We ran ωB97X-V on the reactant complex of the gas-phase ligand exchange Ni(acac)2 + SiH2I2 → Ni(acac)I + SiH2IOC(CH3)(CHC(CH3)(O)) (triplet; acac: acetylacetonate) and found that its Ni-O distance (bond that the reaction breaks) is 1.95 Å, its Ni-O Mayer bond order (bond that the reaction breaks) is 0.96, its Si-I distance (bond that the reaction breaks) is 2.44 Å, its Si-I Mayer bond order (bond that the reaction breaks) is 1.09, its Ni-I distance (bond that the reaction forms) is 3.10 Å and its Ni-I Mayer bond order (bond that the reaction forms) is 0.19.